Computed values

Ru5NiCu4 (P3m1) was studied in v2-sregTM, where its density of states N(E) averaged over approximately EF ± 0.2 eV equals 0.888 states/eV per atom and its near-EF spin polarization equals 5.53 %.